r²SCAN+rVV10 gives the sodium zinc arsenide NaZnAs [P4/nmm] (elements: As and Zn) an energy of the cheapest swap of As and Zn of 3.60 eV.